{"compound": "monoclinic CaPu2Br6", "space_group": "C2/m, monoclinic", "method": "r²SCAN+rVV10", "mean Bader charge (Ca) [e]": 1.56, "mean Bader charge (Pu) [e]": 1.50, "mean Bader charge (Br) [e]": -0.76}
{"compound": "tetragonal SmOI", "space_group": "P4/nmm, tetragonal", "method": "r²SCAN+rVV10", "mean Bader charge (Sm) [e]": 2.10, "mean Bader charge (O) [e]": -1.39, "mean Bader charge (I) [e]": -0.71}
{"compound": "hexagonal TiGa6", "space_group": "P63/mmc, hexagonal", "method": "r2SCAN meta-GGA", "mean Bader charge (Ti) [e]": 1.22, "mean Bader charge (Ga) [e]": -0.20}
{"compound": "orthorhombic V4C2As", "space_group": "Pnma, orthorhombic", "method": "r2SCAN meta-GGA", "mean Bader charge (V) [e]": 1.23, "mean Bader charge (C) [e]": -1.83, "mean Bader charge (As) [e]": -1.25}
{"compound": "monoclinic RbRhNpS3", "space_group": "P21/m, monoclinic", "method": "r²SCAN+rVV10", "mean Bader charge (Rb) [e]": 0.82, "mean Bader charge (Rh) [e]": 0.20, "mean Bader charge (Np) [e]": 1.92, "mean Bader charge (S) [e]": -0.98}
{"compound": "rhombohedral K4TlCe3Se8", "space_group": "R-3m, rhombohedral", "method": "r²SCAN+rVV10", "mean Bader charge (K) [e]": 0.80, "mean Bader charge (Tl) [e]": 0.70, "mean Bader charge (Ce) [e]": 1.85, "mean Bader charge (Se) [e]": -1.18}
{"compound": "orthorhombic La6GeSi2", "space_group": "Immm, orthorhombic", "method": "r2SCAN meta-GGA", "mean Bader charge (La) [e]": 0.85, "mean Bader charge (Ge) [e]": -2.01, "mean Bader charge (Si) [e]": -1.55}
{"compound": "tetragonal MgPt6Bi", "space_group": "P4/mmm, tetragonal", "method": "r2SCAN meta-GGA", "mean Bader charge (Mg) [e]": 1.66, "mean Bader charge (Pt) [e]": -0.46, "mean Bader charge (Bi) [e]": 1.07}
{"compound": "monoclinic Ba6AsS2I3", "space_group": "C2/m, monoclinic", "method": "r²SCAN+rVV10", "mean Bader charge (Ba) [e]": 1.29, "mean Bader charge (As) [e]": -1.95, "mean Bader charge (S) [e]": -1.56, "mean Bader charge (I) [e]": -0.90}
{"compound": "trigonal AgAuV2S4", "space_group": "P-3m1, trigonal", "method": "r2SCAN meta-GGA", "mean Bader charge (Ag) [e]": 0.30, "mean Bader charge (Au) [e]": 0.16, "mean Bader charge (V) [e]": 1.43, "mean Bader charge (S) [e]": -0.83}
{"compound": "tetragonal CaBi", "space_group": "P4/mmm, tetragonal", "method": "r²SCAN+rVV10", "mean Bader charge (Ca) [e]": 1.36, "mean Bader charge (Bi) [e]": -1.36}
{"compound": "cubic HfVRu2", "space_group": "Fm-3m, cubic", "method": "r2SCAN meta-GGA", "mean Bader charge (Hf) [e]": 1.57, "mean Bader charge (V) [e]": 1.07, "mean Bader charge (Ru) [e]": -1.32}
{"compound": "monoclinic CaAgSbTe3", "space_group": "P21/m, monoclinic", "method": "r²SCAN+rVV10", "mean Bader charge (Ag) [e]": 0.03, "mean Bader charge (Ca) [e]": 1.48, "mean Bader charge (Sb) [e]": 0.71, "mean Bader charge (Te) [e]": -0.74}
{"compound": "rock-salt ErSb", "method": "r²SCAN+rVV10", "mean Bader charge (Er) [e]": 1.66, "mean Bader charge (Sb) [e]": -1.66}
{"compound": "LaCo5P3", "space_group": "Cmcm", "method": "r2SCAN meta-GGA", "mean Bader charge (La) [e]": 1.57, "mean Bader charge (Co) [e]": 0.10, "mean Bader charge (P) [e]": -0.69}
{"compound": "monoclinic AgSn2SbSe4", "space_group": "P2/m, monoclinic", "method": "r²SCAN+rVV10", "mean Bader charge (Ag) [e]": 0.38, "mean Bader charge (Sn) [e]": 0.92, "mean Bader charge (Sb) [e]": 0.90, "mean Bader charge (Se) [e]": -0.78}